DFT results

Formula & Symmetry & System & Method & Result & observed \\
\hline
tetragonal potassium hexabromostannate & - & - & DFT-PBE & lattice constant a 7.551 angstrom; c-axis lattice parameter 11.21 angstrom; crystallographic density D$_x$ 3.514 g/cm^3; nearest-neighbor distance averaged over all atoms 2.842 angstrom; minimum first-shell coordination distance d$_{min}$ of Sn 2.651 angstrom; longest Sn bond length in the first coordination shell 2.660 angstrom & K2SnBr6 (phase not stated): density 3.783 g/cm³ \\
MgCd3Se2Te2 & P3m1 & - & DFT-PBEsol & lattice constant a 4.424 angstrom; c-axis lattice parameter 28.88 angstrom; crystallographic density D$_x$ 5.257 g/cm^3; nearest-neighbor distance averaged over all atoms 2.685 angstrom & - \\
BaPbZr$_2$O$_6$ & Pmm2 & +3% equibiaxial strain in (100) & DFT-PBEsol & lattice constant a 4.082 angstrom; length of lattice vector b 8.560 angstrom; c-axis lattice parameter 4.322 angstrom; crystallographic density D$_x$ 6.850 g/cm^3; nearest-neighbor distance averaged over all atoms 2.172 angstrom; minimum first-shell coordination distance d$_{min}$ of O 1.984 angstrom & - \\
Na$_5$NF$_2$ & P4/mmm & at 12 GPa & PBE+D3(BJ) & lattice constant a 4.000 angstrom; c-axis lattice parameter 6.541 angstrom; crystallographic density D$_x$ 2.650 g/cm^3; nearest-neighbor distance averaged over all atoms 2.137 angstrom; average distance from the N site to its 12 nearest neighbors 2.637 angstrom & - \\
ZrTiCu$_2$ & P4mm & - & DFT-PBEsol & lattice constant a 4.390 angstrom; c-axis lattice parameter 9.601 angstrom; crystallographic density D$_x$ 7.165 g/cm^3; nearest-neighbor distance averaged over all atoms 2.666 angstrom & - \\
Sn2Si2CGe3 & Amm2 & +1.5% uniaxial strain along [010] & DFT-PBEsol & lattice constant a 3.924 angstrom; length of lattice vector b 7.862 angstrom; c-axis lattice parameter 11.08 angstrom; crystallographic density D$_x$ 5.085 g/cm^3; nearest-neighbor distance averaged over all atoms 2.263 angstrom; minimum first-shell coordination distance d$_{min}$ of Sn 2.363 angstrom & - \\
copper(I) oxide & Pn$\bar{3}$m & - & DFT-PBEsol & lattice constant a 4.232 angstrom; crystallographic density D$_x$ 6.269 g/cm^3; nearest-neighbor distance averaged over all atoms 1.833 angstrom; minimum first-shell coordination distance d$_{min}$ of O 1.833 angstrom; longest O bond length in the first coordination shell 1.833 angstrom & a = 4.26 Å (cubic), density 5.975 g/cm³ (cuprite) \\
W2CoAl5 & P4/mmm & - & DFT-PBEsol & lattice constant a 3.736 angstrom; c-axis lattice parameter 8.178 angstrom; crystallographic density D$_x$ 8.169 g/cm^3; nearest-neighbor distance averaged over all atoms 2.642 angstrom; minimum first-shell coordination distance d$_{min}$ of W 2.642 angstrom; longest W bond length in the first coordination shell 2.842 angstrom & - \\
K2CoVF8 & Cmme & - & PBE+U & lattice constant a 11.07 angstrom; length of lattice vector b 11.10 angstrom; c-axis lattice parameter 5.986 angstrom & - \\
Zr2CN & P4/mmm & - & DFT-PBE & lattice constant a 3.292 angstrom; c-axis lattice parameter 4.651 angstrom; crystallographic density D$_x$ 6.870 g/cm^3; nearest-neighbor distance averaged over all atoms 2.325 angstrom; minimum first-shell coordination distance d$_{min}$ of N 2.325 angstrom; longest N bond length in the first coordination shell 2.327 angstrom & - \\
ScCo$_3$B$_2$ & P6/mmm & +0.75% equibiaxial strain in (11$\bar{2}$0) & DFT-PBE & lattice constant a 4.920 angstrom; c-axis lattice parameter 2.979 angstrom; crystallographic density D$_x$ 6.512 g/cm^3; nearest-neighbor distance averaged over all atoms 2.182 angstrom; minimum first-shell coordination distance d$_{min}$ of Co 2.053 angstrom; longest Co bond length in the first coordination shell 2.059 angstrom & unstrained ScCo3B2 (P6/mmm): a = 4.864 Å (298 K) \\
γ-copper(I) bromide & - & - & DFT-PBEsol & lattice constant a 5.581 angstrom; crystallographic density D$_x$ 5.481 g/cm^3; nearest-neighbor distance averaged over all atoms 2.417 angstrom; minimum first-shell coordination distance d$_{min}$ of Br 2.417 angstrom; longest Br bond length in the first coordination shell 2.417 angstrom & a = 5.68 Å (cubic), density 5 g/cm³ \\
W$_2$MoGe$_3$Si$_3$ & Cm & -1.5% equibiaxial strain in (001) & DFT-PBE & lattice constant a 12.14 angstrom; length of lattice vector b 4.578 angstrom; c-axis lattice parameter 4.679 angstrom; crystallographic density D$_x$ 9.958 g/cm^3; nearest-neighbor distance averaged over all atoms 2.601 angstrom; minimum first-shell coordination distance d$_{min}$ of Si 2.550 angstrom & - \\
MoSTe & P-3m1 & +0.8% biaxial strain in the (0001) plane & PBE+D3(BJ) & lattice constant a 3.345 angstrom; c-axis lattice parameter 12.89 angstrom; crystallographic density D$_x$ 6.792 g/cm^3; nearest-neighbor distance averaged over all atoms 2.521 angstrom; minimum first-shell coordination distance d$_{min}$ of Mo 2.426 angstrom; longest Mo bond length in the first coordination shell 2.710 angstrom & - \\
CuIn$_4$ & C2/m & at 1.5 GPa & DFT-PBEsol & lattice constant a 5.889 angstrom; length of lattice vector b 3.179 angstrom; c-axis lattice parameter 11.96 angstrom; crystallographic density D$_x$ 7.984 g/cm^3; nearest-neighbor distance averaged over all atoms 2.849 angstrom; minimum first-shell coordination distance d$_{min}$ of Cu 2.680 angstrom & - \\
CdHgBr$_4$ & - & nanosheet, +1.6% in-plane uniaxial strain perpendicular to the shortest lattice vector & DFT-PBE & lattice constant a 4.067 angstrom; length of lattice vector b 7.226 angstrom; nearest-neighbor distance averaged over all atoms 2.829 angstrom; vertical height h between the lowest and highest atoms 3.147 angstrom; minimum first-shell coordination distance d$_{min}$ of Br 2.814 angstrom; longest Br bond length in the first coordination shell 2.927 angstrom & - \\
Ti2Nb2CN3 & Pmmm & +1% uniaxial strain along [010] & DFT-PBEsol & lattice constant a 3.051 angstrom; length of lattice vector b 4.356 angstrom; c-axis lattice parameter 6.127 angstrom; crystallographic density D$_x$ 6.843 g/cm^3; nearest-neighbor distance averaged over all atoms 2.152 angstrom; minimum first-shell coordination distance d$_{min}$ of C 2.133 angstrom & - \\
In$_2$GaTe$_2$Se & Immm & at 2 GPa & DFT (r2SCAN) & lattice constant a 4.163 angstrom; length of lattice vector b 6.022 angstrom; c-axis lattice parameter 12.50 angstrom; crystallographic density D$_x$ 6.714 g/cm^3; nearest-neighbor distance averaged over all atoms 2.890 angstrom; minimum first-shell coordination distance d$_{min}$ of Se 2.866 angstrom & - \\
Gd3AlO6 & Cmc21 & - & PBE+U & lattice constant a 9.038 angstrom; length of lattice vector b 11.32 angstrom; c-axis lattice parameter 5.474 angstrom & - \\
Ni$_2$In$_3$ & P$\bar{3}$m1 & - & DFT-PBE & lattice constant a 4.432 angstrom; c-axis lattice parameter 5.371 angstrom; crystallographic density D$_x$ 8.391 g/cm^3; nearest-neighbor distance averaged over all atoms 2.661 angstrom & a = 4.387, c = 5.295 Å (δ', D5_13) \\
CdI2-type cobalt bromide & - & - & rVV10 & lattice constant a 3.765 angstrom; c-axis lattice parameter 6.021 angstrom; crystallographic density D$_x$ 4.913 g/cm^3; nearest-neighbor distance averaged over all atoms 2.610 angstrom & a = 3.7, c = 6.13 Å (CdI2 type (C6)), density 4.91 g/cm³ (hexagonal, 298 K) \\
In2GaAsSb2 & Pmn21 & - & DFT-PBEsol & lattice constant a 4.417 angstrom; length of lattice vector b 13.26 angstrom; c-axis lattice parameter 6.221 angstrom; crystallographic density D$_x$ 5.630 g/cm^3; nearest-neighbor distance averaged over all atoms 2.613 angstrom; minimum first-shell coordination distance d$_{min}$ of As 2.458 angstrom & - \\
sudburyite (palladium antimonide) & P6$_3$/mmc & at 2 GPa & DFT-PBEsol & lattice constant a 4.063 angstrom; c-axis lattice parameter 5.546 angstrom; crystallographic density D$_x$ 9.559 g/cm^3; nearest-neighbor distance averaged over all atoms 2.725 angstrom; minimum first-shell coordination distance d$_{min}$ of Pd 2.725 angstrom; longest Pd bond length in the first coordination shell 2.773 angstrom & PdSb (NiAs type, P63/mmc) at ambient pressure: a = 4.07, c = 5.58 Å; PdSb (sudburyite, P63/mmc) at ambient pressure: density 9.37 g/cm³ (directly measured) \\
LiCrCO$_4$ & Pnma & - & PBE+U & lattice constant a 9.383 angstrom; length of lattice vector b 3.103 angstrom; c-axis lattice parameter 9.340 angstrom & - \\
Rb$_2$K$_3$Cl$_5$ & C2/m & -2% equibiaxial strain in (001) & DFT-PBEsol & lattice constant a 15.77 angstrom; length of lattice vector b 5.236 angstrom; c-axis lattice parameter 6.742 angstrom; crystallographic density D$_x$ 2.887 g/cm^3; nearest-neighbor distance averaged over all atoms 3.195 angstrom; minimum first-shell coordination distance d$_{min}$ of Rb 3.251 angstrom & - \\
InAl$_2$PAs$_2$ & Imm2 & - & DFT-PBE & lattice constant a 4.105 angstrom; length of lattice vector b 12.27 angstrom; c-axis lattice parameter 5.809 angstrom; crystallographic density D$_x$ 3.970 g/cm^3; nearest-neighbor distance averaged over all atoms 2.446 angstrom & - \\
GeSiO$_4$ & Cmmm & ε_[100] = +0.8%, uniaxial & DFT-PBEsol & lattice constant a 6.111 angstrom; length of lattice vector b 6.134 angstrom; c-axis lattice parameter 2.777 angstrom; crystallographic density D$_x$ 5.255 g/cm^3; nearest-neighbor distance averaged over all atoms 1.813 angstrom; minimum first-shell coordination distance d$_{min}$ of Si 1.796 angstrom & - \\
Hf3ZrN2 & Amm2 & -0.75% biaxial strain in the (100) plane & DFT-PBE & lattice constant a 3.280 angstrom; length of lattice vector b 7.496 angstrom; c-axis lattice parameter 7.564 angstrom; crystallographic density D$_x$ 11.69 g/cm^3; nearest-neighbor distance averaged over all atoms 2.221 angstrom; minimum first-shell coordination distance d$_{min}$ of N 2.213 angstrom & - \\
GeBiSbTe4 & I-4m2 & at 2 GPa & DFT-PBE & lattice constant a 6.099 angstrom; c-axis lattice parameter 11.93 angstrom; crystallographic density D$_x$ 6.838 g/cm^3; nearest-neighbor distance averaged over all atoms 2.997 angstrom; minimum first-shell coordination distance d$_{min}$ of Sb 3.035 angstrom; longest Sb bond length in the first coordination shell 3.053 angstrom & - \\
VMoN$_2$ & P$\bar{3}$m1 & - & DFT-PBE & lattice constant a 5.623 angstrom; c-axis lattice parameter 5.505 angstrom; crystallographic density D$_x$ 7.707 g/cm^3; nearest-neighbor distance averaged over all atoms 2.109 angstrom & - \\
hexagonal Ag2O & P-3m1 & +4.5% biaxial strain in the (0001) plane & DFT (r2SCAN) & lattice constant a 3.321 angstrom; c-axis lattice parameter 4.610 angstrom; crystallographic density D$_x$ 8.740 g/cm^3; nearest-neighbor distance averaged over all atoms 2.328 angstrom; minimum first-shell coordination distance d$_{min}$ of Ag 2.328 angstrom; longest Ag bond length in the first coordination shell 2.328 angstrom & Ag2O (CdI2 type, P-3m1): a = 3.072, c = 4.941 Å (phase obtained at high temperature and pressure); unstrained Ag2O (Pn-3m): density 7143 kg/m³ (290 K) \\
Mo2 Re1 S8 W1 & P3m1, trigonal & - & PBE+D3(BJ) & lattice constant a 3.147 angstrom; c-axis lattice parameter 24.02 angstrom; crystallographic density D$_x$ 6.597 g/cm^3; nearest-neighbor distance averaged over all atoms 2.400 angstrom; minimum first-shell coordination distance d$_{min}$ of S 2.393 angstrom; longest S bond length in the first coordination shell 2.407 angstrom & - \\